A vacant In site (VIn) in InGaZnO4 (indium gallium zinc oxide) (No. 10) (cations ordered, energetically most favourable configuration at each charge) was studied in HSE06 (remark: a doubtful state; the supercell may bias an open shell's anisotropy; not checked against measurements), where its hydrostatic strain-induced shift in formation energy for charge state q = 0 at ΔV/V = -1.5% equals 112 meV, its hydrostatic strain-induced shift in formation energy for charge state q = 0 at ΔV/V = +1.5% equals -143 meV, its formation enthalpy change of the defect in charge state 0 with -2% equibiaxial strain in the (001) plane equals -268 meV, its formation enthalpy change of the defect in charge state 0 with +2% equibiaxial strain in the (001) plane equals 41 meV, its ΔE_f (q = 0) at -1% strain under uniaxial stress along [100] equals -34 meV and its ΔE_f (q = 0) at +1% strain under uniaxial stress along [100] equals 20 meV.

gaseous MoH5⁺ (triplet, rearranged, cation of: molybdenum pentahydride) was studied in ωB97X-D3(BJ), where its ZPE equals 1.012 eV, its lowest vibrational frequency in the harmonic approximation equals 354 cm-1 and its highest vibrational frequency in the harmonic approximation equals 2887 cm-1.

The reaction Cl* + H* → HCl(g) (recombinative desorption) at an atom of a step's edge and a top atom bonded to it (C-Cl and Si-H) on otherwise hydrogen-covered (0001) face of 4H-SiC with bilayer steps (2.62 nm² surface cell) was studied in r²SCAN+rVV10 (remark: not checked against measurements; other bonds change too; the surface rearranged as it relaxed), where its reaction energy including product desorption equals 1.83 eV.

Within unimolecular rate theory on r²SCAN-D4//PBE0-D3(BJ), gaseous NiCp(NO) (10 Pa in 100 Pa N2) (remark: the same calculation in ωB97M-V missed its lab check on main-group rates; the program warned about an electronic state) is found to have a log10 of the upper limit to the total single-step unimolecular decomposition rate in s⁻¹ at 100 °C of -33.4, a log10 of the upper limit to the total single-step unimolecular decomposition rate in s⁻¹ at 200 °C of -22.2, a log10 of the upper limit to the total single-step unimolecular decomposition rate in s⁻¹ at 300 °C of -14.9, a log10 of the upper limit to the total single-step unimolecular decomposition rate in s⁻¹ at 400 °C of -9.7 and a lower-limit temperature for total one-step unimolecular decomposition at 0.01 s⁻¹ of 640 °C.

Within HSE06, C on O's site in monoclinic HfO2 (P21/c) (on the O site with 3 Hf neighbours at a mean 2.08 Å, net spin 1 μB at charge +1 and 0 μB at charge 0, in a metastable form at charge 0) (remark: it has rearranged away from the named sites; one charge is never the lowest (negative U)) is found to have a generalized coordinate change ΔQ, charge states +1/0 of 5.10 amu^½ Å and a max. atomic displacement, +1/0 of 0.50 Å.

Within optB88-vdW//rev-vdW-DF2, the splitting of SiH3SiH2* into SiH3* and SiH2* on the C54-TiSi2(111) surface with silicon as the outermost layer (remark: not checked against measurements) is found to have a ΔE_rxn (species adsorbed separately) of -0.11 eV.

Within HSE06 on r²SCAN+rVV10 geometries, Sc-substituted GaN in the zinc blende structure, with a Sc cation site fraction of 45.8% (zero pressure, one Ga26Sc22N48 SQS) (remark: not checked against measurements) is found to have an energy referenced to the wurtzite polymorph of 85.0 meV per formula unit.

Within ωB97M-V//ωB97X-D3(BJ), gaseous iPr⁻ (anion of: isopropyl radical) (remark: more diffuse functions might bind the anion more; the ion is at best metastable) is found to have a spin multiplicity of the ground state of 1.

bromine atom bound to the bare cobalt(0001) surface (surface concentration 1.19E14 cm-2) was studied in r²SCAN+rVV10 (remark: this method missed its lab check), where its adsorption energy, defined as E(adsorbate/surface) − E(surface) − E(free adsorbate) equals -3.68 eV and its E_ads (vs. ½ Br2) equals -2.51 eV.

a shorted FeCAP made of (001)-oriented Pca21 Hf0.5Zr0.5O2 and (111)-oriented, nitrogen-terminated NbN electrodes (film thickness 8 cation planes, ordered cation arrangement, misfit strain taken up by rock-salt NbN, sharp interfaces, no domain walls, P measured from cubic fluorite) was studied in TASK on r²SCAN+rVV10 geometries (remark: the same calculation in HSE06 missed its lab check; an electrode reconstructed), where its electron injection barrier at the electrode from which the polarization points away equals 2.42 eV, its Φ_n (P pointing toward the interface) equals 3.99 eV, its hole barrier Φ_h at the interface with negative bound polarization charge equals 3.00 eV and its p-type Schottky barrier with polarisation pointing towards the interface equals 1.44 eV.

Within r²SCAN+rVV10 + transition-state theory with a kT/h prefactor, a regular Zn-O bond near the interface of amorphous HfO2 on amorphous In3GaZn2O8 (0.9 Å into the amorphous HfO2 from interface 1, total charge 0, reaction: Zn-O + H2 → Zn-H + H-O) (remark: one path at one site in one model; the bonds that change differ from those named; not checked against measurements) is found to have a log10 of the ZPE-corrected forward rate constant in s⁻¹ at 125 °C of 0.9, a log10 of the ZPE-corrected forward rate constant in s⁻¹ at 400 °C of 6.1, a decadic logarithm of the ZPVE-corrected rate constant of the reverse reaction in s⁻¹ at 125 °C of 4.5 and a decadic logarithm of the ZPVE-corrected rate constant of the reverse reaction in s⁻¹ at 400 °C of 8.1.

Tricarbonyl(cycloheptatriene)molybdenum adsorbed on model SiOCH: methylated a-SiO2, 2.8 Si-CH3 nm⁻², 1.4 OH nm⁻² (1.45 nm² supercell) was studied in transition-state theory on r²SCAN+rVV10 (remark: not checked against measurements; one patch of a glass that a learned potential made; the slab may have a lower form), where its k_B T² d ln k_des/dT for molecular desorption at 250 °C equals 0.71 eV, its log10(ν_des / s⁻¹) for desorption of the intact molecule at 250 °C equals 18.5, its lg(k_des/s⁻¹), molecular desorption, T = 150 °C equals 10.0, its lg(k_des/s⁻¹), molecular desorption, T = 250 °C equals 11.7 and its lg(k_des/s⁻¹), molecular desorption, T = 350 °C equals 12.8.

Co at the coincidence interface of Cu(111) with cubic (3C) SiC(111) terminated by Si (site of lowest segregation energy, one solute atom per 0.72 nm², near-coincidence match of 13:9 surface cells, in-plane rotation 13.9°, misfit accommodated by straining SiC -1.4% and -1.4%) was studied in r²SCAN (remark: an idealized interface, with no sites tried inside the SiC), where its minimum Co-C distance from the solute equals 2.37 Å, its minimum Co-Si distance from the solute equals 2.41 Å, its minimum Co-Cu distance from the solute equals 2.51 Å, its Bader charge of the Co solute equals 0.14 e, its magnetic moment of the Co solute (Hirshfeld) equals 1.57 μ_B and its Voronoi volume of the Co solute equals 12.3 Å3.

Within RPBE on rescaled r²SCAN geometries, an isolated [100] nanowire with a diameter of 1.26 nm, made of MoSi2 (moly disilicide) (No. 139) (30 atoms per unit cell, composition Mo10Si20, T = 300 K, transport along the wire axis) (remark: not checked against measurements) is found to have a conductance in the ballistic limit of 5.39 G₀, an area-normalized ballistic conductance of 0.328 ×10¹⁵ S/m², a ballistic conductance per unit area relative to bulk of 2.94 and a ratio of electrical conductivity to that of the bulk for a common constant relaxation time of 1.59.

the dissociative (e,2e) reaction of gas-phase FCN leading to neutral CF and the N⁺ ion (parent molecule: cyanogen fluoride) was studied in CCSD(T)//ωB97X-D3(BJ), where its thermodynamic threshold energy at 0 K equals 21.63 eV.

the combined attack of HF and H3O⁺ in water that cleaves the Ti–N bond of the oxidized titanium nitride surface model TiF3-NH2 (via initial addition of the incoming ligand to the metal, 1 M etchant as a preformed complex, 3 added explicit waters) was studied in r²SCAN-D4/SMD//B3LYP-D4 (remark: this method missed its lab check; the change with temperature is unreliable; the metal has fewer neighbors than in many solids, so may react far more easily than its film; the metal may hold too few waters; ωB97M-V's barriers on metals are below measured ones), where its log₁₀(k_TST/s⁻¹) per bond (80 °C, [preassociated etchant] = 1 M) equals 4.0.

Within LDA, P21/c-phase ZrO2 with an uncompensated oxygen-vacancy concentration of 1.56% of oxygen sites (pseudomorphic to the polar phase's (001) plane biaxially strained by +2%, adopting its own minimum-energy orientation, Zr32O63 cell) (remark: not checked against measurements) is found to have a shortest axis of the pseudocubic unit cell of 5.110 Å, an intermediate pseudo-cubic cell parameter of 5.117 Å and a longest pseudocubic lattice parameter of 5.317 Å.

Within HSE06-D3//r²SCAN+rVV10, EtOH adsorbed on GaN(0001), with OH on three in four of the top Ga atoms and H2O on the rest (molecular adsorption, coverage 0.95 nm⁻²) (remark: not checked against measurements; the slab has an unscreened polarization field; the surface is metastable, as it has a lower form) is found to have an adsorption energy, defined as E(adsorbate/surface) − E(surface) − E(free adsorbate) of -0.77 eV.

W occupying Al sites at a symmetric tilt boundary in CsCl-type NiAl (Σ = 5, boundary plane (310), tilt axis [001]) (3.86 at/nm² of solute) was studied in r²SCAN (remark: the solute changed the boundary's structure), where its smallest distance between an tungsten atom and any nickel atom equals 2.51 Å, its smallest distance between an tungsten atom and any aluminum atom equals 2.80 Å, its min. W-W interatomic distance, d_min equals 2.86 Å and its GB expansion along the plane normal, referenced to the clean GB equals 0.02 Å.

Within HSE06 on r²SCAN geometries, an O atom (bonded to 2 In, 1 Ga and 1 Zn; 2.83 Å from the defect) at an O vacancy holding one H (charge -1; as H on metal; the missing O was bonded to 1 In and 3 Zn; nearest metals Zn at 1.6 Å, Zn at 1.8 Å, In at 2.0 Å, Zn at 2.1 Å and Zn at 3.5 Å) in a-In–Ga–Zn–O with cation ratio In:Ga:Zn = 1:1:4 (remark: such values missed their lab check; a learned potential made the glass; it may ionize in a larger cell; metals trap two of the electrons, and in HSE06 such forms are almost never as stable as charge +1) is found to have a ¹⁷O C_Q of -2.69 MHz.

Within r²SCAN+rVV10, a free-standing (001) film of 8 cation layers cut from polar orthorhombic (Pca21) ZrO2 (polar axis c, in-plane lattice relaxed, with areas as cut, bare, faces named by its polarization as cut) (remark: not checked against measurements; the film left that phase as it relaxed, and what it became depends on the search) is found to have a cation layer 1–2 spacing (numbering from the +P face) of 2.629 Å, a cation layer 2–3 spacing (numbering from the +P face) of 2.710 Å, a cation layer 3–4 spacing (numbering from the +P face) of 2.641 Å, a cation layer 4–5 spacing (numbering from the +P face) of 2.695 Å, a cation layer 5–6 spacing (numbering from the +P face) of 2.640 Å and a cation layer 6–7 spacing (numbering from the +P face) of 2.710 Å.

Ir substituting for one Ru atom at a depth of 1.3 Å in Al-terminated RuAl(100) was studied in rev-vdW-DF2 (remark: this method missed its lab check on pure metals), where its Ir_Ru defect formation energy with chemical potentials from solid Ir and solid Ru equals -0.64 eV.

Within r²SCAN, an additional O atom in a-Ta50C25N25 (individual cell, minimum-energy site, local environment: Ta at 2.06, 2.07, 2.20, 2.29 Å) (remark: a learned potential made the glass) is found to have a partial charge on oxygen from Bader analysis of -1.30 e, an approximate partial atomic volume of oxygen of 4.8 Å3 and a maximum atomic displacement in the host (occurring for Ta) of 0.19 Å.

Within HSE06, N on O's site in amorphous Ga-Zn oxide (Ga:Zn = 5:1) (at an O site originally bonded to Ga at 1.79 Å, Ga at 1.88 Å, Ga at 1.91 Å) (remark: a learned potential made the glass; not checked against measurements, and a related check on crystals missed; the RPA puts such levels lower in energy; one site in one model) is found to have a transition level ε(-1/+1) measured down from the CBM of 1.85 eV.